DFT results

When a Hf_i center in monoclinic HfO2 in P2_1/c (q = 0) is calculated with r2SCAN, the net Bader charge of one hafnium atom located 0.0 Å from the centre of the defect is 1.39 e, the mean QTAIM charge q(O) of 3 atoms 2.1 Å from the centre of the defect is -1.34 e, the net Bader charge of one oxygen atom located 2.2 Å from the centre of the defect is -1.34 e, the net Bader charge of one oxygen atom located 2.3 Å from the centre of the defect is -1.39 e, the mean QTAIM charge q(Hf) of 2 atoms 2.6 Å from the centre of the defect is 2.35 e and the net Bader charge of one oxygen atom located 2.7 Å from the centre of the defect is -1.38 e.